Simulation summary

(101) surface of α-cristobalite SiO₂ with 4.9 Q³ silanols/nm², loss peak (mostly the O-H stretch of weakly hydrogen-bonded OH bonded to Si) in the infrared difference spectrum (after less before, reacting groups only, field normal to the surface, 20 cm-1 line width) of the step O-SiMe3* + AlCl3 → O-AlCl2* + SiMe3Cl (earlier: SiMe3(NMe2) binds at O-H and loses NMe2 as HNMe2), 1.6 nm² supercell | r2SCAN+rVV10 (remark: such values missed their lab check in r2SCAN+rVV10; the product may have lower forms) | harmonic normal-mode frequency 3692 cm-1